Calculated properties

With DFT-HSE06, we obtain for Pb_{In} in a sheet of InSbSe3 (1 in 4) (remark: doubtful: it includes the strain energy of another functional's geometry) a substitution energy E_sub of 0.9 eV.
With DFT-PBEsol, we obtain for Nb2In [I4/mmm] a density of electronic states g(E) within roughly 0.4 eV on either side of the Fermi level of 0.894 states/eV per atom.
With rVV10, we obtain for an isolated sheet of HfSeTe [C2/m] (1 layer) a cleavage energy of 0.4 J m⁻².
Calculations on Hf4O3N2 [C2/m] with MACE-MPA-0 (machine-learned potential) yield a VRH shear modulus G of 55.67 GPa, a Young's modulus (Voigt–Reuss–Hill average) of 143.9 GPa, a highest phonon frequency at q = 0 for the cell used in the calculation of 456.4 1/cm, a Hf4O5–Hf4N5 mixing energy (I4/m endmembers as reference) of -64.13 meV per atom, a VRH Poisson's ratio of 0.293 and a longitudinal wave velocity of the polycrystalline aggregate of 4.055 km s⁻¹.
Calculations on AgCu3In(001) [P-1] (6.1 Å film) with DFT (LDA) (remark: doubtful) yield a density of electronic states g(E) within roughly 0.2 eV on either side of the Fermi level of 0.376 states/eV per atom.
Calculations on Y4BiTe3 [I4/mmm] with DFT-r2SCAN yield a V/N of 30 Å³/atom.
With DFT-HSE06, we obtain for BaIr2Sn2(100) [P4/nmm] (9.1 Å film) a density of electronic states g(E) within roughly 0.2 eV on either side of the Fermi level of 0.470 states/eV per atom.
Calculations on Ni2AgSi(110) [P4/mmm] (9.7 Å film) with DFT-r2SCAN yield an average nearest-neighbor distance ⟨dNN⟩ of 2.399 angstrom, a vertical distance between the film's topmost and bottommost nuclei of 7.932 angstrom and a shortest nearest-neighbor distance of 2.239 angstrom.
With vdW-DF2, we obtain for Ca2ScCu9 [C2/m] a density of electronic states g(E) within roughly 0.4 eV on either side of the Fermi level of 0.579 states/eV per atom.
With SOGGA, we obtain for neutral N_{i} in YTe2 [P4/nmm] (24-atom cell, Y-rich) (remark: doubtful: it includes the strain energy of another functional's geometry) an energy of formation of 3.0 eV.
With DFT-HSE06, we obtain for MgMnSi(100) [P4/nmm] (7.6 Å film) (remark: doubtful: the result may owe much to the strain of another method's geometry) a total magnetic moment per atom of 1.2 μ_B/atom.
With v2-sregTM, we obtain for TaRuCo2 [I4/mmm] a density of electronic states g(E) within roughly 0.2 eV on either side of the Fermi level of 0.726 states/eV per atom and a mean Fermi speed of 3.305 10⁵ m/s.
With r2SCAN+D3(BJ), we obtain for a sheet of Pd5BiSe2 [I4/mmm] (3 layers) a cleavage energy of 0.7 J m⁻².
With DFT-r2SCAN, we obtain for Sc2AsTe [P6_3/mmc] a V/N of 23 Å³/atom.
With MACE-MPA-0 (machine-learned potential), we obtain for Sr5SSe4 [I4/mmm] a V/N of 31 Å³/atom.
With DFT-PBEsol, we obtain for Ag substituting for Pt in Pt2Cu5Ge [Pbam] (1 in 8) a density of electronic states g(E) within roughly 0.4 eV on either side of the Fermi level of 0.335 states/eV per atom.
With DFT-HSE06, we obtain for YAsO [Cm] a density of electronic states g(E) within roughly 0.4 eV on either side of the Fermi level of 0.107 states/eV per atom.
Calculations on Ba5AuAg4 [P4/mmm] with mBEEF (remark: doubtful: it includes the strain energy of another functional's geometry) yield an enthalpy of formation of -0.4 eV per atom.
Calculations on Ga substituting for Nb in NbAu2 [P6/mmm] (1 in 9) with r2SCAN+SOC (remark: doubtful) yield a substitution energy E_sub of 1.2 eV.
With AM05, we obtain for neutral V_{Ga} (site 7 of 7) in Ga7P3Sb4 [Cm] (42-atom cell, from the pure elements) (remark: doubtful: it includes the strain energy of another functional's geometry) an energy of formation of 1.3 eV.
Calculations on I_{S} (site 3 of 7) in TaW3S7Te [P1] (1 in 14) with r2SCAN+D3(BJ) yield a density of electronic states g(E) within roughly 0.4 eV on either side of the Fermi level of 0.174 states/eV per atom.
Calculations on a neutral Gd-on-Sr antisite in SrGd2Al2O7 [I4/mmm] (48-atom cell, from the pure elements) with SevenNet-0+D3(BJ) (machine-learned potential) yield an energy of formation of -0.3 eV.
Calculations on In5Sn6 [C2/m] with DFT-PBEsol yield a length of lattice vector a of 6.419 angstrom, a lattice constant b of 11.79 angstrom, a unit cell dimension c of 8.279 angstrom, a density of 7.207 g/cm3, an average nearest-neighbor distance ⟨dNN⟩ of 3.084 angstrom and a β (conventional cell) of 108.9 deg.
Calculations on Y3NiCu2Al3(10-10) [P-62m] (12.0 Å film) with DFT (LDA) (remark: doubtful: it includes the strain energy of another functional's geometry) yield a surface energy per unit area of 1.8 J m⁻².